In experiments on Cu3Sn (phase not stated), the formation enthalpy is -8 kcal/mol (298 K). Calculations on Cu3Sn (#221) with r2SCAN meta-GGA yield a formation enthalpy of 0.07 eV per atom.

Calculations on Tl3InTe3 (#2) with r²SCAN+rVV10 yield a formation enthalpy of -0.38 eV per atom.

Calculations on TiCoSn (F-43m) with r2SCAN meta-GGA yield a formation enthalpy of -0.28 eV per atom.

Calculations on InSiI5 (#15) with r²SCAN+rVV10 yield a formation enthalpy of -0.43 eV per atom.

Calculations on Os2TiGa (Fm-3m) with r2SCAN meta-GGA yield a formation enthalpy of -0.44 eV per atom.

Calculations on BPN2F2 (P21) with r2SCAN meta-GGA yield a formation enthalpy of -1.69 eV per atom.

Calculations on Cs2RbCrO4 (#59) with r²SCAN+U yield a formation enthalpy of -1.97 eV per atom.

Calculations on BaNi3As2 (P6/mmm) with r2SCAN meta-GGA yield a formation enthalpy of -0.37 eV per atom.

With DFT (PBE), we obtain for HfAsH (#194) a formation enthalpy of -0.73 eV per atom.

Calculations on cuprous aluminum chloride (#112) with r²SCAN+D4 yield a formation enthalpy of -1.43 eV per atom.

With r2SCAN meta-GGA, we obtain for BaPtSn (#62) a formation enthalpy of -0.86 eV per atom.

Calculations on enargite-type copper selenophosphate with DFT (PBE) yield a formation enthalpy of -0.15 eV per atom.